DFT results

| Crystal | Space group | System | Functional | Remark | Result | experimental value |
|---|---|---|---|---|---|---|
| Li2PdP2O7 | Imma | F replacing O (F_O) (site 2 of 3), 1 in every 14 substituted | GGA-PBE | - | substitution energy E_sub 1.3 eV | - |
| Al7PAs6 | Cm | Cd replacing Al (Cd_Al) (site 1 of 4), 1 in every 14 substituted | PBE+D3 | - | substitution energy E_sub 1.5 eV | - |
| arsenopyrite (iron arsenide sulfide) | - | (010) surface, 14.0 Å thick film | r²SCAN | doubtful | electron affinity 4.7 eV | - |
| molybdomenite (lead(II) selenite) | - | sheet, 1-layer | rVV10 | - | nearest-neighbor distance averaged over all atoms 1.859 Å; thickness between the outermost atoms 2.703 Å; a-axis lattice constant 5.970 Å; unit cell dimension b 6.839 Å | - |
| BiSbI6 | R3 | sheet, 2 monolayers | PBE+D3(BJ) | - | electron affinity 3.9 eV | - |
| Ga2Al3 | Immm | neutral Al antisite on the Ga site (Al_Ga), 35 atoms per supercell | GGA-PBEsol | - | average outward breathing displacement of the defect's nearest neighbours -0.011 Å; maximum change in position of a host atom 0.021 Å | - |
| CuGaI2Br2 | C2/m | - | LDA | doubtful: it includes the strain energy of another functional's geometry | enthalpy of mixing ΔH_mix from the C2/m end members CuGaBr4 and CuGaI4 5.168 meV atom⁻¹ | - |
| InGaO3 | Cm | neutral Cu at an interstitial site (Cu_i), 30 atoms per supercell | PBE+D3(BJ) | - | computed maximum gap around the Fermi energy 0.419 eV; computed E_gap (HOMO-LUMO) 0.000 eV | undoped InGaO3 (β-Ga2O3 type, C2/m): band gap 3.3 eV (approximate) |